Simulation summary

When the etch step (*Ge)3GeH + HF(g) → (*Ge)3GeF + H2(g) (HF replacing H) on Ge(111), with one H on each top Ge atom (1.25 nm² cell) is calculated with transition-state theory on RPBE//r2SCAN+rVV10 (remark: r2SCAN+rVV10 missed its lab check on barriers), the log10(r/s⁻¹) for barrier crossing per vacant site from the gas at 1 Torr and 25 °C is -19.6, the log10(r/s⁻¹) for barrier crossing per vacant site from the gas at 1 Torr and 250 °C is -9.6 and the log10(r/s⁻¹) for barrier crossing per vacant site from the gas at 1 Torr and 600 °C is -4.2.